Calculated properties

crystal	symmetry	functional	result	experiment
orthorhombic Mg3TeS2	Imm2	r2SCAN+rVV10	magnetic moment 0.00 μB per atom	-
cubic SnHfF6	Fm-3m	r2SCAN	density 4.00 g/cm³; cohesive energy 5.24 eV/atom	-
rhombohedral Al2Zn3Te6	R3	HSEsol	computed band gap 2.44 eV	-
tetragonal sodium tetrathiostannate	P-421c	PBE	computed band gap 2.06 eV	Na4SnS4 (tetragonal, second modification): band gap 3.25 eV
Ca2Ru3CuGe4	P-4m2	r2SCAN	volume 17.9 Å³ per atom	-
trigonal RhTeBr	P3m1	HSE06	computed band gap 1.43 eV	-
Rb2VBr4	I4/mmm	HSE06	narrowing of the HSE06 gap on aligning the spins 0.58 eV; HSE06 gap with parallel spins 3.20 eV	-
tetragonal CoNaRb2O4	I-42m	PBE	volume 20.3 Å³ per atom	-